Computed values

DFT-r2SCAN predicts that orthorhombic F₆FeRbV (space group Imma, No. 74) has a largest single-site spin moment (m_max) of 3.760 μ_B.